Within DFT-LDA, Hf5ZrAuSn (space group Pmm2) (remark: doubtful: it includes the strain energy of another functional's geometry) is found to have a formation energy of -0.33 eV per atom. Ra2SrWO6 (space group C2/m) was studied in GGA-PBEsol (remark: without LO-TO splitting), where its ω_max(Γ) equals 798 cm^-1. WRu2Ni (space group P4/mmm) (-2% uniaxial strain along [001]) was studied in r2SCAN meta-GGA, where its cell volume per atom equals 13.2 Å³ per atom. Sc3As2S (space group Immm) (biaxial ε_∥ = -3%, (100) plane) was studied in r2SCAN meta-GGA (remark: doubtful: the average over energy may be far from the value at the Fermi level itself, and can even change the other way), where its average DOS within approximately ±0.2 eV of the Fermi level equals 0.284 states/eV per atom.